Computed values

[PBEsol+DMFT] Ni₃P₂ [#115], at the lattice parameters of Rh₃P₂: largest screened d-shell local moment in the paramagnetic phase = 0.098 μ_B, largest instantaneous d-shell magnetic moment = 1.037 μ_B, quasiparticle mass enhancement = 1.320
[PBEsol+DMFT] BaNiGe₃ [#107], at the lattice parameters of BaPtGe₃: largest screened d-shell local moment in the paramagnetic phase = 0.057 μ_B, largest instantaneous d-shell magnetic moment = 0.989 μ_B, quasiparticle mass enhancement = 1.127
[PBEsol+DMFT] SnTiVN4 [Cmc21]: largest screened d-shell local moment in the paramagnetic phase = 0.261 μ_B, largest instantaneous d-shell magnetic moment = 1.627 μ_B, quasiparticle mass enhancement = 1.256
[PBEsol+DMFT] LiVSe₂ [#164], pressure: 4 GPa: largest screened d-shell local moment in the paramagnetic phase = 1.850 μ_B, largest instantaneous d-shell magnetic moment = 2.399 μ_B, quasiparticle mass enhancement = 3.331
[PBEsol+DMFT] L12 TiAl3 [Pm-3m], -1.5% biaxial strain in the (001) plane: largest screened d-shell local moment in the paramagnetic phase = 0.162 μ_B, largest instantaneous d-shell magnetic moment = 1.655 μ_B, quasiparticle mass enhancement = 1.127
[PBEsol+DMFT] ZrTi5Fe4Cu2 [I4/mmm]: largest screened d-shell local moment in the paramagnetic phase = 0.227 μ_B, largest instantaneous d-shell magnetic moment = 1.706 μ_B, quasiparticle mass enhancement = 1.230
[PBEsol+DMFT] MnFe₃C₄ [#25]: largest screened d-shell local moment in the paramagnetic phase = 0.248 μ_B, largest instantaneous d-shell magnetic moment = 1.881 μ_B, quasiparticle mass enhancement = 1.387
[PBEsol+DMFT] NbCo4Al3 [I4/mmm], +1% biaxial strain in the (001) plane: largest screened d-shell local moment in the paramagnetic phase = 0.355 μ_B, largest instantaneous d-shell magnetic moment = 1.702 μ_B, quasiparticle mass enhancement = 1.672
[PBEsol+DMFT] AuCoS₂ [#15]: largest screened d-shell local moment in the paramagnetic phase = 0.028 μ_B, largest instantaneous d-shell magnetic moment = 1.275 μ_B, quasiparticle mass enhancement = 1.152
[PBEsol+DMFT] Rh₃Li₂ [#166], at the lattice parameters of Rh₃Ni₂: largest screened d-shell local moment in the paramagnetic phase = 0.122 μ_B, largest instantaneous d-shell magnetic moment = 1.286 μ_B, quasiparticle mass enhancement = 1.199
[PBEsol+DMFT] Fe₂Pt₂PdNi₂ [#12], +0.5% strain applied along the [001] axis: largest screened d-shell local moment in the paramagnetic phase = 2.573 μ_B, largest instantaneous d-shell magnetic moment = 2.805 μ_B
[PBEsol+DMFT] Ba₂LuRuO₆ [#225], input cell with Fm-3m symmetry: largest screened d-shell local moment in the paramagnetic phase = 2.349 μ_B, largest instantaneous d-shell magnetic moment = 2.665 μ_B
[PBEsol+DMFT] FeCoZn [#156]: largest screened d-shell local moment in the paramagnetic phase = 2.313 μ_B, largest instantaneous d-shell magnetic moment = 2.594 μ_B
[PBEsol+DMFT] V₂W₄C₃N₃ [#156]: largest screened d-shell local moment in the paramagnetic phase = 0.142 μ_B, largest instantaneous d-shell magnetic moment = 1.757 μ_B, quasiparticle mass enhancement = 1.100
[PBEsol+DMFT] molybdenum iron boride (Mo₂FeB₂) [#127], biaxially strained by +2.4% in the (110) plane, cell otherwise fixed: largest screened d-shell local moment in the paramagnetic phase = 1.736 μ_B, largest instantaneous d-shell magnetic moment = 2.280 μ_B
[PBEsol+DMFT] Mn₃FeCo₂Ni₆ [#25]: largest screened d-shell local moment in the paramagnetic phase = 3.132 μ_B, largest instantaneous d-shell magnetic moment = 3.396 μ_B
[PBEsol+DMFT] KRhCl₆ [#148]: largest screened d-shell local moment in the paramagnetic phase = 0.327 μ_B, largest instantaneous d-shell magnetic moment = 1.390 μ_B, quasiparticle mass enhancement = 1.127
[PBEsol+DMFT] WRuCoAl [#47]: largest screened d-shell local moment in the paramagnetic phase = 0.783 μ_B, largest instantaneous d-shell magnetic moment = 1.538 μ_B, quasiparticle mass enhancement = 2.014
[PBEsol+DMFT] Zn₃CuS₄ [#215]: largest screened d-shell local moment in the paramagnetic phase = 0.054 μ_B, largest instantaneous d-shell magnetic moment = 0.461 μ_B, quasiparticle mass enhancement = 1.029
[PBEsol+DMFT] Os₄Ni₅ [#139]: largest screened d-shell local moment in the paramagnetic phase = 0.151 μ_B, largest instantaneous d-shell magnetic moment = 1.066 μ_B, quasiparticle mass enhancement = 1.313
[PBEsol+DMFT] CuO₂F [#20]: largest screened d-shell local moment in the paramagnetic phase = 0.091 μ_B, largest instantaneous d-shell magnetic moment = 0.915 μ_B, quasiparticle mass enhancement = 1.461
[PBEsol+DMFT] Ti2TaVGe2 [Immm]: largest screened d-shell local moment in the paramagnetic phase = 0.202 μ_B, largest instantaneous d-shell magnetic moment = 1.819 μ_B, quasiparticle mass enhancement = 1.180
[PBEsol+DMFT] ScTi₂Cr₃ [#123]: largest screened d-shell local moment in the paramagnetic phase = 2.616 μ_B, largest instantaneous d-shell magnetic moment = 3.094 μ_B
[PBEsol+DMFT] VTaMnGe [#216]: largest screened d-shell local moment in the paramagnetic phase = 1.294 μ_B, largest instantaneous d-shell magnetic moment = 2.390 μ_B, quasiparticle mass enhancement = 1.807